First-principles data

Formula	Symmetry	Case	Theory	Remark	Result
orthorhombic Fe-Co-Ni compound Fe₂CoNi₃	Cmmm	neutral interstitial C, periodic cell with 36 atoms	hybrid DFT (HSE06)	-	D(E) averaged from about 0.4 eV below to about 0.4 eV above EF 0.279 states/eV per atom; spin polarisation of the electronic states near the Fermi level -17.41 %; total spin moment per cell 60.65 Bohr magnetons; maximum spin magnetic moment on a single atom 3.347 Bohr magnetons
Au2Ag3	C2/m	-	r2SCAN+SOC	-	D(E) averaged from about 0.4 eV below to about 0.4 eV above EF 0.256 states/eV per atom
tetragonal Hf-Pt-Ga compound HfPt₆Ga	P4/mmm	-	r2SCAN+SOC	-	D(E) averaged from about 0.4 eV below to about 0.4 eV above EF 0.459 states/eV per atom
cubic Hf-V compound Hf₃V	Fm3̄m	-	DFT (r2SCAN)	doubtful: the run may have ended in a false, metastable or unconverged electronic or spin state	D(E) averaged from about 0.4 eV below to about 0.4 eV above EF 1.854 states/eV per atom; maximum spin magnetic moment on a single atom 0.000 Bohr magnetons